Computed values

At the BLYP level, cubic strontium yttrate [Fd-3m] shows a ΔH_f of -3.73 eV per atom.
At the r2SCAN level, the neutral Zn_Te defect (site 3 of 3) in tetragonal Cd3Zn2Te5 (cadmium zinc telluride) [I-4m2] (supercell of 30 atoms) shows an average displacement of first-nearest-neighbor atoms away from the defect site of -0.184 angstrom and a largest displacement of a host atom of 0.843 angstrom.
At the r2SCAN+rVV10 level, rhombohedral In3Ga4P4As3 [R3m] shows a theoretical largest gap near E_F of 0.557 eV and a theoretical energy separation between the highest filled and lowest empty states of 0.557 eV.
At the LDA level, an ultrathin sheet of orthorhombic scandium oxide chloride [Pmmn] (3-layer-thick film) shows a cleaving energy of 0.16 J/m².
At the HSE06 level, a (100) slab of tetragonal HfNb2VC4 (hafnium niobium vanadium carbide) [I4/mmm] (slab thickness = 8.9 Å) shows a theoretical band-gap energy of 0.00 eV.
At the r2SCAN+rVV10 level, monoclinic SnPtSSe3 [Cm] (remark: doubtful: it includes the strain energy of another functional's geometry) shows a ΔH_f of -0.48 eV per atom.
At the r2SCAN level, a (110) slab of tetragonal La5Ag3 intermetallic [P4/mmm] (slab thickness = 10.6 Å) shows a vacuum work function of 2.88 eV.
According to HSE06, the (100) surface of Ta3NbP4 [Imm2] (4.9 Å film) has a theoretical band-gap energy of 0.00 eV.
At the r2SCAN+SOC level, tetragonal SrCu2SiS4(100) surface [I-42m] (slab thickness = 12.3 Å) (remark: doubtful: it includes the strain energy of another functional's geometry) shows a surface energy σ of 0.43 J/m².
At the HSE06 level, the (10-11) surface of Ti2Pd2Sn [R-3m] (7.4 Å film) shows a density of states within about 0.2 eV of the Fermi energy of 0.312 states/eV per atom, a spin polarization near E_F of 2.74 % and a maximum local spin moment of 1.466 Bohr magnetons.
According to r2SCAN+rVV10+SOC, Ti substituting for Zr in Zr2V3Mn [R-3m] (1 in 8) has a density of states within about 0.4 eV of the Fermi energy of 1.014 states/eV per atom.
At the r2SCAN level, the Ge_Al defect (13-fold site) in tetragonal TiFe2Al5 intermetallic [I4/mmm] (1 out of 20) (remark: doubtful: the cells may differ in a second way, such as a distortion that only some of them made, so their differences needn't come from the stated change) shows a density of states within about 0.4 eV of the Fermi energy of 0.479 states/eV per atom, a spin polarization near E_F of -41.20 %, a net magnetic moment of the simulation cell (spin only) of 16.39 Bohr magnetons and a maximum local spin moment of 2.482 Bohr magnetons.